DFT results

1. Ca, (0001)-cut slab, roughly 13 Å in thickness, outermost Ca sites occupied by La: LDA density of electronic states g(E) within roughly 0.2 eV on either side of the Fermi level 2.488 states/eV per atom
2. monoclinic Be2Si2AsP3 (space group Pm): r²SCAN average distance d_avg from P to the 4 nearest atoms 2.239 Å, average distance d_avg from As to the 4 nearest atoms 2.240 Å
3. rhombohedral CaZrO3 (space group R3c), (11-20) slab, slab thickness = 8.4 Å: HSE06 conduction band minimum below the vacuum level 1.78 eV
4. tetragonal RuIn2 (space group P4/mmm): PET-OMAD-S (machine-learned potential) cell volume per atom 20.8 Å^3/atom
5. hexagonal Mg6YAg4 (space group P-6m2), Au replacing Mg (Au_Mg) (4-fold site), 1/18 substitution: LDA (remark: doubtful: it includes the strain energy of another functional's geometry) substitution energy E_sub -0.54 eV
6. TiTa2Ge3Si3 (space group C2), (001) surface, 6.7 Å film: r²SCAN density of electronic states g(E) within roughly 0.2 eV on either side of the Fermi level 0.842 states/eV per atom
7. monoclinic ordered La2Br2.5Cl0.5 (space group C2/m), (010) slab, slab thickness = 8.0 Å: HSE06 theoretical electronic band gap 0.00 eV
8. cubic VCrMnGe (space group F-43m), (110) slab, slab thickness = 6.1 Å: MACE-MPA-0 (machine-learned potential) surface energy per unit area 1.91 J m⁻²
9. orthorhombic Cu5Sn (space group Cmmm), (100) slab, slab thickness = 7.6 Å: r²SCAN average nearest-neighbour interatomic distance 2.492 Å, film thickness measured between the outermost atomic centers 6.294 Å, shortest interatomic contact 2.413 Å
10. cubic Rh7Pt (space group Fm-3m), Ni replacing Pt (Ni_Pt), 1/4 substitution: PET-OMat-S (machine-learned potential) substitution energy E_sub 0.31 eV
11. orthorhombic ZrTa3Ga2 (space group Fmm2), Sn replacing Ta (Sn_Ta) (next to 4 Ga, 8 Ta and 3 Zr), 1/18 substitution: r2SCAN+SOC (remark: doubtful: it includes the strain energy of another functional's geometry) substitution energy E_sub 1.12 eV
12. monoclinic BaSr3Cu2Si4O14 (space group Cm): PBEsol polycrystalline longitudinal sound velocity 5.840 km s⁻¹, transverse wave speed c_T in a polycrystalline solid 3.061 km s⁻¹, Debye temperature from elastic constants 422.3 K
13. PtSeTe (space group P21/m): HSE12 density of electronic states g(E) within roughly 0.2 eV on either side of the Fermi level 0.213 states/eV per atom
14. Ta2W2S3Se5 (space group Pm), neutral Ta vacancy (site 1 of 2), 24-atom cell, from the pure elements: r2SCAN+SOC (remark: doubtful: it includes the strain energy of another functional's geometry) E_form 4.42 eV
15. Cu8GaSiGe (space group Imm2): OFR2 (remark: doubtful: it includes the strain energy of another functional's geometry) formation energy referenced to the Immm phases of Cu8GaGe2 and Cu8GaSi2 -0.279 meV/atom
16. cubic ordered Mg2Si0.75Ge0.25 (space group Pm-3m): PBEsol transverse wave speed c_T in a polycrystalline solid 4.375 km s⁻¹, Debye temperature from elastic constants 519.3 K
17. trigonal TaW2MoP4 (space group P3m1), S replacing P (S_P) (next to 3 Mo and 3 W), 1/16 substitution: HISS density of electronic states g(E) within roughly 0.4 eV on either side of the Fermi level 0.317 states/eV per atom
18. monoclinic NiAu2 (space group C2/m), (001) slab, slab thickness = 20.1 Å: r²SCAN (remark: doubtful) WF 4.90 eV
19. Pt3CuAl2 (space group P4/mmm), (110) surface, 6.0 Å film: HSE06 (remark: doubtful: it includes the strain energy of another functional's geometry) surface energy per unit area 1.67 J m⁻²
20. monoclinic Y4AsPSe2 (space group P2/m): HISS density of electronic states g(E) within roughly 0.4 eV on either side of the Fermi level 0.265 states/eV per atom
21. trigonal SrH2S2 (space group P-3m1), isolated sheet, number of layers: 1: BEEF-vdW conduction band minimum below the vacuum level 1.93 eV
22. monoclinic Ge3Sn2SiN8 (space group Pm), Bi replacing Sn (Bi_Sn) (site 1 of 2), 1/4 substitution: B3LYP (remark: doubtful: the moment doesn't fit the electron count, so bands are partly filled on this k-mesh) theoretical largest E_g near the Fermi energy 1.021 eV, theoretical highest occupied to lowest unoccupied eigenvalue gap 0.000 eV, total magnetization of the cell 0.750 Bohr magnetons, maximum local spin moment 0.168 Bohr magnetons
23. trigonal InSiTe3 (space group P-31m): HSE06+D3 theoretical minimum direct energy gap 1.321 eV, m_h* (harmonic average over directions) 0.386 m0
24. MnPt2Se6, isolated sheet: r2SCAN+rVV10 conduction band minimum below the vacuum level 4.92 eV